Calculated properties

Within r²SCAN+rVV10, monoclinic W<sub>3</sub>Se<sub>4</sub>Br<sub>2</sub>Cl<sub>2</sub> (Cm) is found to have a net magnetization of 0.00 Bohr magnetons per atom. orthorhombic ReCoIr<sub>4</sub> (Amm2) was studied in r2SCAN meta-GGA, where its net magnetization equals 0.00 Bohr magnetons per atom. Within r²SCAN+U, Ba2CrRuO6 (Fm-3m) is found to have a net magnetization of 0.00 Bohr magnetons per atom. Within r2SCAN meta-GGA, trigonal Ga<sub>2</sub>(BO<sub>3</sub>)F<sub>3</sub> (P31c) is found to have a net magnetization of 0.00 Bohr magnetons per atom. orthorhombic LaFe<sub>2</sub>AsN (Cmcm) was studied in r2SCAN meta-GGA, where its net magnetization equals 0.00 Bohr magnetons per atom. tetragonal NaOCN (I-4) was studied in DFT (PBE), where its net magnetization equals 0.00 Bohr magnetons per atom. Within r2SCAN meta-GGA, trigonal ordered Cs<sub>1.5</sub>Na<sub>0.5</sub>BeF<sub>4</sub> (P-3m1) is found to have a net magnetization of 0.00 Bohr magnetons per atom. Lu6Ni2In (Immm) was studied in r2SCAN meta-GGA, where its net magnetization equals 0.00 Bohr magnetons per atom. cubic Nb<sub>6</sub>InSn (Pm-3) was studied in DFT (PBE), where its net magnetization equals 0.00 Bohr magnetons per atom. cubic Laves phase LaMg<sub>2</sub> was studied in r2SCAN meta-GGA, where its net magnetization equals 0.00 Bohr magnetons per atom. orthorhombic MnB (Pnma) was studied in DFT (PBE), where its net magnetization equals 0.89 Bohr magnetons per atom. As measured, MnB (FeB type, Pnma) has a saturation moment per atom of 0.915 μB. trigonal MgFeInS<sub>4</sub> (P3m1) was studied in r2SCAN meta-GGA, where its net magnetization equals 0.00 Bohr magnetons per atom. trigonal CaMg<sub>2</sub>Sb<sub>2</sub> (P-3m1) was studied in r²SCAN+rVV10, where its net magnetization equals 0.00 Bohr magnetons per atom. cubic BaPbO3 (Pm-3m) was studied in DFT (PBE), where its net magnetization equals 0.00 Bohr magnetons per atom. Within r²SCAN+rVV10, orthorhombic CsLuZnO<sub>3</sub> (Cmcm) is found to have a net magnetization of 0.00 Bohr magnetons per atom. Within DFT (PBE), vacancy-ordered double perovskite Cs<sub>2</sub>PdCl<sub>6</sub> (Fm-3m) is found to have a net magnetization of 0.00 Bohr magnetons per atom. Within r2SCAN meta-GGA, rhombohedral SrZnHf<sub>2</sub>O<sub>6</sub> (R3) is found to have a net magnetization of 0.00 Bohr magnetons per atom. NbRuAs (F-43m) was studied in r2SCAN meta-GGA, where its net magnetization equals 0.00 Bohr magnetons per atom. Within r2SCAN meta-GGA, tetragonal SiHS (I4<sub>1</sub>) is found to have a net magnetization of 0.00 Bohr magnetons per atom. monoclinic Cs<sub>2</sub>FeGeSe<sub>4</sub> (C2) was studied in r2SCAN meta-GGA, where its net magnetization equals 0.00 Bohr magnetons per atom. Be2AlCN (R3m) was studied in r²SCAN+rVV10, where its net magnetization equals 0.00 Bohr magnetons per atom. Cr3RhN (Pm-3m) was studied in DFT-LDA, where its net magnetization equals 0.00 Bohr magnetons per atom. Ni3Mn2TeO8 (R-3m) was studied in r²SCAN+U, where its net magnetization equals 0.29 Bohr magnetons per atom. Within HSE06 hybrid DFT, tetragonal CuFeBr<sub>4</sub> (P-42c) is found to have a net magnetization of 0.00 Bohr magnetons per atom. Within r²SCAN+rVV10, Sb2O3 (P321) is found to have a net magnetization of 0.00 Bohr magnetons per atom. hexagonal Yb<sub>7</sub>Au<sub>3</sub> (P6<sub>3</sub>mc) was studied in r2SCAN meta-GGA, where its net magnetization equals 0.00 Bohr magnetons per atom. Within r²SCAN+rVV10, cubic Hg<sub>3</sub>Se<sub>2</sub>Cl<sub>2</sub> (I2<sub>1</sub>3) is found to have a net magnetization of 0.00 Bohr magnetons per atom. Within r²SCAN+rVV10, tetragonal Cs<sub>2</sub>S (P4<sub>2</sub>/mnm) is found to have a net magnetization of 0.00 Bohr magnetons per atom. BiHfTaO6 (Pna21) was studied in DFT (PBEsol), where its net magnetization equals 0.00 Bohr magnetons per atom. vacancy-ordered double perovskite Cs<sub>2</sub>TiBr<sub>6</sub> was studied in DFT (PBE), where its net magnetization equals 0.00 Bohr magnetons per atom. Within r²SCAN+U, CoWO4·H2O (C2/m, no. 12) is found to have a net magnetization of 0.00 Bohr magnetons per atom. tetragonal Sc<sub>2</sub>MnRh<sub>5</sub>B<sub>2</sub> (P4/mbm) was studied in r2SCAN meta-GGA (remark: the magnetic order is undecided), where its net magnetization equals 0.42 Bohr magnetons per atom.